{"compound": "PbMnCl₂I₂", "space_group": "No. 10", "system": "freestanding sheet, 2-layer stack", "method": "HSE06", "remark": "doubtful: the step to a band edge, which was taken from another method's bands, may not hold here", "theoretical bandgap energy [eV]": 3.5}
{"compound": "ZrTiTe4", "system": "sheet", "method": "PW91", "average DOS within approximately ±0.4 eV of the Fermi level [states/eV per atom]": 0.427}
{"compound": "rock-salt BaSe", "space_group": "Fm-3m", "system": "(110) surface, 13.9 Å film", "method": "PBEsol", "ionization energy [eV]": 3.9, "experimental value": "BaSe (cubic, Fm-3m): ionisation energy 4.7 eV (298 K, photoelectric threshold)"}
{"compound": "In₃NAsSb", "space_group": "No. 1", "method": "r2SCAN+rVV10", "average DOS within approximately ±0.4 eV of the Fermi level [states/eV per atom]": 0.120}